Relaxed structures from a DFT study of Cu(cyclo[CH2CH2CHCHCH2CHCHCH]) adsorbed on Al/Cu-terminated η2-CuAl(001) (axes b < c < a)

They can include metastable forms and reference structures, such as a clean host or a free molecule. Learned potentials proposed many of the starting structures, and made any amorphous part.

A slab (Al60C8Cu56H11), relaxed in rev-vdW-DF2 with the first 80 atoms held:
135
Lattice="11.861 0 0 -5.7262 10.3872 0 0 0 30" pbc="T T F"
Al 3.222 1.439 6
Cu 5.719 1.651 6.026
Al -0.295 3.516 6
Cu 2.202 3.728 6.026
Al 8.048 5.594 6
Cu -1.315 5.806 6.026
Al 4.531 7.671 6
Cu 7.028 7.883 6.026
Al 1.013 9.749 6
Cu 3.511 9.961 6.026
Al 8.217 1.863 6.053
Al 4.699 3.94 6.053
Al 1.182 6.018 6.053
Al -2.335 8.095 6.053
Al 6.008 10.173 6.053
Cu 1.074 1.818 7.314
Cu 9.417 3.895 7.314
Cu 5.9 5.973 7.314
Cu 2.382 8.05 7.314
Cu -1.135 10.128 7.314
Cu 10.333 1.429 7.399
Cu 6.815 3.507 7.399
Cu 3.298 5.584 7.399
Cu -0.219 7.662 7.399
Cu -3.737 9.739 7.399
Al 5.745 1.694 8.638
Al 2.228 3.772 8.638
Al -1.29 5.849 8.638
Al 7.054 7.926 8.638
Al 3.536 10.004 8.638
Al 2.954 0.985 8.86
Al -0.563 3.063 8.86
Al 7.78 5.14 8.86
Al 4.263 7.217 8.86
Al 0.745 9.295 8.86
Al 0.163 0.276 9.083
Al 8.507 2.353 9.083
Al 4.989 4.431 9.083
Al 1.472 6.508 9.083
Al -2.046 8.586 9.083
Cu 7.436 0.541 10.321
Cu 3.919 2.618 10.321
Cu 0.401 4.696 10.321
Cu -3.116 6.773 10.321
Cu 5.227 8.851 10.321
Cu 4.834 0.152 10.406
Cu 1.317 2.229 10.406
Cu -2.201 4.307 10.406
Cu 6.143 6.384 10.406
Cu 2.625 8.462 10.406
Al 9.552 0.107 11.668
Cu 0.189 0.319 11.694
Al 2.686 0.531 11.72
Al 6.035 2.185 11.668
Cu 8.532 2.397 11.694
Al -0.832 2.608 11.72
Al 2.517 4.262 11.668
Cu 5.015 4.474 11.694
Al 7.512 4.686 11.72
Al -1 6.34 11.668
Cu 1.497 6.551 11.694
Al 3.995 6.763 11.72
Al -4.518 8.417 11.668
Cu -2.02 8.629 11.694
Al 0.477 8.841 11.72
Cu 7.404 0.486 12.982
Cu 3.886 2.564 12.982
Cu 0.369 4.641 12.982
Cu -3.148 6.718 12.982
Cu 5.195 8.796 12.982
Cu 4.802 0.097 13.067
Cu 1.284 2.175 13.067
Cu -2.233 4.252 13.067
Cu 6.111 6.33 13.067
Cu 2.593 8.407 13.067
Al 0.214 0.362 14.305
Al 8.557 2.44 14.305
Al 5.04 4.517 14.305
Al 1.523 6.595 14.305
Al -1.995 8.672 14.305
Al 2.27 3.842 14.528
Al -1.246 5.913 14.539
Al 7.088 7.993 14.537
Al 3.578 10.078 14.521
Al 5.761 1.709 14.589
Al 2.943 1.033 14.722
Al -0.53 3.115 14.752
Al 7.821 5.207 14.778
Al 4.293 7.271 14.758
Al 0.803 9.321 14.751
Cu 6.726 3.378 16.044
Cu 10.256 1.29 16.069
Cu 4.182 3.033 16.138
Cu 3.226 5.446 16.082
Cu -0.304 7.535 16.077
Cu -3.813 9.598 16.073
Cu 7.681 0.991 16.18
Cu 0.675 5.141 16.174
Cu -2.854 7.219 16.197
Cu 5.485 9.293 16.174
Al 8.971 3.117 17.045
Al 0.591 1 17.12
Al 5.423 5.171 17.138
Al 1.896 7.242 17.118
Al -1.598 9.35 17.137
Cu 3.046 1.15 17.208
Cu -0.452 3.23 17.261
Al 2.021 3.386 17.304
Cu 7.884 5.326 17.316
Al -1.487 5.484 17.328
Cu 4.355 7.382 17.272
Al 6.824 7.566 17.329
Cu 0.834 9.479 17.262
Al 3.301 9.628 17.293
Al 5.56 1.387 17.556
Cu 6.88 3.329 18.575
H 4.432 1.639 19.456
H 9.237 2.279 19.525
H 4.21 3.893 19.478
C 5.412 2.1 19.703
H 7.889 0.382 19.858
C 5.112 3.518 19.983
C 8.337 2.426 20.14
H 8.742 4.497 20.177
C 7.658 1.164 20.602
C 8.095 3.7 20.559
H 5.741 0.21 20.666
C 6.13 1.239 20.753
C 5.756 4.413 20.788
H 5.366 5.433 20.827
H 8.121 0.827 21.548
C 7.033 4.123 21.544
H 5.844 1.582 21.76
H 7.367 5.034 22.06
H 6.888 3.352 22.316

A slab (Al60C8Cu56H11), relaxed in rev-vdW-DF2 with the first 80 atoms held:
135
Lattice="11.861 0 0 -5.7262 10.3872 0 0 0 30" pbc="T T F"
Al 3.222 1.439 6
Cu 5.719 1.651 6.026
Al -0.295 3.516 6
Cu 2.202 3.728 6.026
Al 8.048 5.594 6
Cu -1.315 5.806 6.026
Al 4.531 7.671 6
Cu 7.028 7.883 6.026
Al 1.013 9.749 6
Cu 3.511 9.961 6.026
Al 8.217 1.863 6.053
Al 4.699 3.94 6.053
Al 1.182 6.018 6.053
Al -2.335 8.095 6.053
Al 6.008 10.173 6.053
Cu 1.074 1.818 7.314
Cu 9.417 3.895 7.314
Cu 5.9 5.973 7.314
Cu 2.382 8.05 7.314
Cu -1.135 10.128 7.314
Cu 10.333 1.429 7.399
Cu 6.815 3.507 7.399
Cu 3.298 5.584 7.399
Cu -0.219 7.662 7.399
Cu -3.737 9.739 7.399
Al 5.745 1.694 8.638
Al 2.228 3.772 8.638
Al -1.29 5.849 8.638
Al 7.054 7.926 8.638
Al 3.536 10.004 8.638
Al 2.954 0.985 8.86
Al -0.563 3.063 8.86
Al 7.78 5.14 8.86
Al 4.263 7.217 8.86
Al 0.745 9.295 8.86
Al 0.163 0.276 9.083
Al 8.507 2.353 9.083
Al 4.989 4.431 9.083
Al 1.472 6.508 9.083
Al -2.046 8.586 9.083
Cu 7.436 0.541 10.321
Cu 3.919 2.618 10.321
Cu 0.401 4.696 10.321
Cu -3.116 6.773 10.321
Cu 5.227 8.851 10.321
Cu 4.834 0.152 10.406
Cu 1.317 2.229 10.406
Cu -2.201 4.307 10.406
Cu 6.143 6.384 10.406
Cu 2.625 8.462 10.406
Al 9.552 0.107 11.668
Cu 0.189 0.319 11.694
Al 2.686 0.531 11.72
Al 6.035 2.185 11.668
Cu 8.532 2.397 11.694
Al -0.832 2.608 11.72
Al 2.517 4.262 11.668
Cu 5.015 4.474 11.694
Al 7.512 4.686 11.72
Al -1 6.34 11.668
Cu 1.497 6.551 11.694
Al 3.995 6.763 11.72
Al -4.518 8.417 11.668
Cu -2.02 8.629 11.694
Al 0.477 8.841 11.72
Cu 7.404 0.486 12.982
Cu 3.886 2.564 12.982
Cu 0.369 4.641 12.982
Cu -3.148 6.718 12.982
Cu 5.195 8.796 12.982
Cu 4.802 0.097 13.067
Cu 1.284 2.175 13.067
Cu -2.233 4.252 13.067
Cu 6.111 6.33 13.067
Cu 2.593 8.407 13.067
Al 0.214 0.362 14.305
Al 8.557 2.44 14.305
Al 5.04 4.517 14.305
Al 1.523 6.595 14.305
Al -1.995 8.672 14.305
Al 5.773 1.762 14.536
Al 2.264 3.849 14.531
Al 7.104 7.997 14.528
Al 3.583 10.061 14.533
Al -1.283 5.867 14.603
Al -0.513 3.081 14.722
Al 7.773 5.205 14.742
Al 2.978 1.042 14.755
Al 4.298 7.267 14.756
Al 0.78 9.345 14.769
Cu 10.259 1.291 16.064
Cu 6.733 3.379 16.063
Cu 3.2 5.464 16.089
Cu -0.304 7.511 16.096
Cu -3.8 9.595 16.088
Cu 7.716 1.013 16.16
Cu 4.168 3.079 16.172
Cu 0.628 5.141 16.162
Cu -2.833 7.191 16.181
Cu 5.505 9.288 16.171
Al 0.601 0.998 17.114
Al 8.959 3.121 17.105
Al 5.412 5.16 17.115
Al 1.909 7.287 17.129
Al -1.559 9.381 17.059
Cu -0.463 3.215 17.203
Cu 7.876 5.302 17.246
Cu 3.058 1.166 17.266
Al 5.538 1.38 17.334
Al 1.985 3.402 17.303
Cu 4.358 7.39 17.269
Al 6.835 7.529 17.296
Cu 0.9 9.554 17.27
Al 3.354 9.657 17.329
Al -1.491 5.505 17.625
Cu -0.162 7.88 18.677
H 0.992 5.445 19.214
H -2.967 8.069 19.259
C -1.089 5.629 19.738
C 0.312 6.049 19.834
H -1.2 4.543 19.911
H -1.746 9.918 19.89
C -2.179 7.88 19.999
H -3.128 6.011 20.29
H 1.982 7.215 20.341
C -1.441 8.971 20.354
C -2.138 6.454 20.495
C 0.911 7.083 20.527
H 0.341 9.872 21.055
C -0.38 9.114 21.405
H -1.996 6.407 21.586
C 0.367 7.817 21.735
H -0.28 7.147 22.318
H -0.84 9.535 22.319
H 1.217 8.064 22.389

A slab (Al60C8Cu56H11), relaxed in rev-vdW-DF2 with the first 80 atoms held:
135
Lattice="11.861 0 0 -5.7262 10.3872 0 0 0 30" pbc="T T F"
Al 3.222 1.439 6
Cu 5.719 1.651 6.026
Al -0.295 3.516 6
Cu 2.202 3.728 6.026
Al 8.048 5.594 6
Cu -1.315 5.806 6.026
Al 4.531 7.671 6
Cu 7.028 7.883 6.026
Al 1.013 9.749 6
Cu 3.511 9.961 6.026
Al 8.217 1.863 6.053
Al 4.699 3.94 6.053
Al 1.182 6.018 6.053
Al -2.335 8.095 6.053
Al 6.008 10.173 6.053
Cu 1.074 1.818 7.314
Cu 9.417 3.895 7.314
Cu 5.9 5.973 7.314
Cu 2.382 8.05 7.314
Cu -1.135 10.128 7.314
Cu 10.333 1.429 7.399
Cu 6.815 3.507 7.399
Cu 3.298 5.584 7.399
Cu -0.219 7.662 7.399
Cu -3.737 9.739 7.399
Al 5.745 1.694 8.638
Al 2.228 3.772 8.638
Al -1.29 5.849 8.638
Al 7.054 7.926 8.638
Al 3.536 10.004 8.638
Al 2.954 0.985 8.86
Al -0.563 3.063 8.86
Al 7.78 5.14 8.86
Al 4.263 7.217 8.86
Al 0.745 9.295 8.86
Al 0.163 0.276 9.083
Al 8.507 2.353 9.083
Al 4.989 4.431 9.083
Al 1.472 6.508 9.083
Al -2.046 8.586 9.083
Cu 7.436 0.541 10.321
Cu 3.919 2.618 10.321
Cu 0.401 4.696 10.321
Cu -3.116 6.773 10.321
Cu 5.227 8.851 10.321
Cu 4.834 0.152 10.406
Cu 1.317 2.229 10.406
Cu -2.201 4.307 10.406
Cu 6.143 6.384 10.406
Cu 2.625 8.462 10.406
Al 9.552 0.107 11.668
Cu 0.189 0.319 11.694
Al 2.686 0.531 11.72
Al 6.035 2.185 11.668
Cu 8.532 2.397 11.694
Al -0.832 2.608 11.72
Al 2.517 4.262 11.668
Cu 5.015 4.474 11.694
Al 7.512 4.686 11.72
Al -1 6.34 11.668
Cu 1.497 6.551 11.694
Al 3.995 6.763 11.72
Al -4.518 8.417 11.668
Cu -2.02 8.629 11.694
Al 0.477 8.841 11.72
Cu 7.404 0.486 12.982
Cu 3.886 2.564 12.982
Cu 0.369 4.641 12.982
Cu -3.148 6.718 12.982
Cu 5.195 8.796 12.982
Cu 4.802 0.097 13.067
Cu 1.284 2.175 13.067
Cu -2.233 4.252 13.067
Cu 6.111 6.33 13.067
Cu 2.593 8.407 13.067
Al 0.214 0.362 14.305
Al 8.557 2.44 14.305
Al 5.04 4.517 14.305
Al 1.523 6.595 14.305
Al -1.995 8.672 14.305
Al 2.263 3.864 14.531
Al 7.081 7.991 14.515
Al 3.594 10.077 14.512
Al 5.772 1.731 14.562
Al -1.261 5.88 14.57
Al -0.513 3.083 14.735
Al 7.782 5.199 14.733
Al 0.788 9.336 14.743
Al 2.99 1.061 14.83
Al 4.283 7.259 14.761
Cu -0.27 7.509 16.048
Cu -3.844 9.608 16.038
Cu 7.709 0.99 16.136
Cu 10.248 1.287 16.082
Cu 6.74 3.386 16.054
Cu 3.161 5.472 16.137
Cu -2.869 7.168 16.116
Cu 4.155 3.046 16.153
Cu 0.64 5.147 16.178
Cu 5.479 9.282 16.177
Al -1.684 9.22 17.042
Al 0.606 0.995 17.127
Al 8.966 3.128 17.115
Al 5.392 5.148 17.114
Cu -0.462 3.223 17.222
Cu 7.869 5.305 17.24
Cu 0.805 9.493 17.223
Al 3.261 9.565 17.236
Al 2.004 3.373 17.306
Cu 4.318 7.369 17.263
Al 6.819 7.534 17.287
Cu 3.108 1.092 17.427
Al 5.609 1.47 17.373
Al -1.467 5.576 17.529
Al 1.765 7.162 17.502
Cu -0.776 10.223 19.019
H -2.165 8.023 19.181
H 0.657 5.09 19.515
C -1.134 6.151 19.611
C 0.284 6.113 19.666
C 1.336 7.045 19.72
H -1.537 5.17 19.916
H 2.295 6.52 19.863
C -2.041 7.299 20.013
H 2.37 8.864 20.05
H -3.048 6.874 20.151
C 1.455 8.389 20.443
C 0.421 9.486 20.57
H 6.627 0.076 20.721
C -0.894 9.399 21.006
C -1.66 8.123 21.262
H -1.321 10.307 21.449
H 1.706 8.128 21.497
H -2.588 8.395 21.787
H -1.083 7.486 21.959

A slab (Al60C8Cu56H11), relaxed in rev-vdW-DF2 with the first 80 atoms held:
135
Lattice="11.861 0 0 -5.7262 10.3872 0 0 0 30" pbc="T T F"
Al 3.222 1.439 6
Cu 5.719 1.651 6.026
Al -0.295 3.516 6
Cu 2.202 3.728 6.026
Al 8.048 5.594 6
Cu -1.315 5.806 6.026
Al 4.531 7.671 6
Cu 7.028 7.883 6.026
Al 1.013 9.749 6
Cu 3.511 9.961 6.026
Al 8.217 1.863 6.053
Al 4.699 3.94 6.053
Al 1.182 6.018 6.053
Al -2.335 8.095 6.053
Al 6.008 10.173 6.053
Cu 1.074 1.818 7.314
Cu 9.417 3.895 7.314
Cu 5.9 5.973 7.314
Cu 2.382 8.05 7.314
Cu -1.135 10.128 7.314
Cu 10.333 1.429 7.399
Cu 6.815 3.507 7.399
Cu 3.298 5.584 7.399
Cu -0.219 7.662 7.399
Cu -3.737 9.739 7.399
Al 5.745 1.694 8.638
Al 2.228 3.772 8.638
Al -1.29 5.849 8.638
Al 7.054 7.926 8.638
Al 3.536 10.004 8.638
Al 2.954 0.985 8.86
Al -0.563 3.063 8.86
Al 7.78 5.14 8.86
Al 4.263 7.217 8.86
Al 0.745 9.295 8.86
Al 0.163 0.276 9.083
Al 8.507 2.353 9.083
Al 4.989 4.431 9.083
Al 1.472 6.508 9.083
Al -2.046 8.586 9.083
Cu 7.436 0.541 10.321
Cu 3.919 2.618 10.321
Cu 0.401 4.696 10.321
Cu -3.116 6.773 10.321
Cu 5.227 8.851 10.321
Cu 4.834 0.152 10.406
Cu 1.317 2.229 10.406
Cu -2.201 4.307 10.406
Cu 6.143 6.384 10.406
Cu 2.625 8.462 10.406
Al 9.552 0.107 11.668
Cu 0.189 0.319 11.694
Al 2.686 0.531 11.72
Al 6.035 2.185 11.668
Cu 8.532 2.397 11.694
Al -0.832 2.608 11.72
Al 2.517 4.262 11.668
Cu 5.015 4.474 11.694
Al 7.512 4.686 11.72
Al -1 6.34 11.668
Cu 1.497 6.551 11.694
Al 3.995 6.763 11.72
Al -4.518 8.417 11.668
Cu -2.02 8.629 11.694
Al 0.477 8.841 11.72
Cu 7.404 0.486 12.982
Cu 3.886 2.564 12.982
Cu 0.369 4.641 12.982
Cu -3.148 6.718 12.982
Cu 5.195 8.796 12.982
Cu 4.802 0.097 13.067
Cu 1.284 2.175 13.067
Cu -2.233 4.252 13.067
Cu 6.111 6.33 13.067
Cu 2.593 8.407 13.067
Al 0.214 0.362 14.305
Al 8.557 2.44 14.305
Al 5.04 4.517 14.305
Al 1.523 6.595 14.305
Al -1.995 8.672 14.305
Al -1.256 5.916 14.534
Al 7.095 7.994 14.542
Al 3.572 10.066 14.535
Al 5.768 1.714 14.59
Al 2.263 3.823 14.551
Al -0.556 3.114 14.741
Al 0.8 9.311 14.726
Al 2.955 1.059 14.777
Al 7.804 5.198 14.757
Al 4.308 7.264 14.761
Cu 10.246 1.293 16.062
Cu 4.198 3.013 16.124
Cu 6.732 3.375 16.058
Cu 3.218 5.455 16.06
Cu -0.301 7.527 16.065
Cu -3.815 9.617 16.093
Cu 7.68 0.993 16.166
Cu 0.652 5.139 16.158
Cu -2.851 7.239 16.195
Cu 5.486 9.293 16.182
Al -1.56 9.399 17.038
Al 0.583 1.011 17.112
Al 8.923 3.086 17.101
Al 1.895 7.228 17.122
Cu -0.5 3.226 17.25
Al 5.397 5.13 17.172
Cu 0.865 9.45 17.218
Cu 3.069 1.174 17.332
Cu 7.873 5.312 17.256
Al -1.516 5.478 17.312
Cu 4.35 7.381 17.27
Al 6.818 7.539 17.314
Al 3.311 9.645 17.321
Al 1.935 3.42 17.351
Al 5.649 1.362 17.651
Cu 4.034 3.308 18.538
H 7.279 2.041 19.399
C 6.212 1.883 19.643
H 6.248 4.055 19.643
H -0.531 9.457 19.783
C 5.631 3.199 19.948
H -2.83 9.884 19.947
C 3.555 0.232 20.426
H 1.939 1.543 20.473
C 4.452 3.523 20.616
C -0.763 10.141 20.623
H 7.041 0.191 20.659
C 6.107 0.776 20.715
C 2.99 1.406 20.746
H 4.298 4.589 20.814
C 3.619 2.575 21.466
H -0.727 9.494 21.521
H 6.114 1.248 21.711
H 2.81 3.163 21.922
H 4.239 2.21 22.303
